- tetragonal rubidium rhodium phosphide (RbRh2P2) [No. 139]: r²SCAN+rVV10 net magnetization 0.00 Bohr magnetons per atom
- tetragonal vanadium rhenium silicide (VRe2Si2) [No. 123]: r²SCAN (remark: the magnetic order is undecided) net magnetization 0.01 Bohr magnetons per atom
- tetragonal strontium thorium scandium silicide (SrThSc2Si2) [No. 129]: GGA-PBEsol enthalpy of formation -0.54 eV per atom
- trigonal Ba-Pd-Tl compound Ba3Pd2Tl [No. 164], (11-20) surface plane: r²SCAN surface energy σ 0.37 J m⁻²
- CuI doped to 10^18.5 cm⁻³ with lithium and grown at 350 °C with the anion chemical potential a fraction 0.6 of the way from the anion-poor to the anion-rich limit: VASP (PBEsol with hybrid band edges) log₁₀ of the valence-band hole concentration in cm⁻³ 18.92, acceptor binding energy 0.150 eV, base-10 logarithm of the equilibrium solubility in cm⁻³ 21.44, thermodynamic supersaturation -0.363 eV
- LaPrMg4 [F-43m]: r²SCAN (remark: 4f moments left out) net magnetization 0.00 Bohr magnetons per atom
- trigonal copper scandium sulfide (Cu2ScS2) [No. 164]: r²SCAN+rVV10 enthalpy of formation -0.88 eV per atom
- tetragonal silver titanium sulfide (Ag4TiS4) [No. 121]: HSE calculated Eg 1.75 eV